First-principles data

Crystal; Functional; Remark; ΔE_rxn (species adsorbed separately) [eV]
elementary step CHC(CF3)O* + * → CC(CF3)O* + H* on Ru(0001); rev-vdW-DF2; not checked against measurements; -0.16
reaction N2H4* + I* → NH2NH* + HI* on the Mo(321) surface; RPBE//rev-vdW-DF2; not checked against measurements; 1.43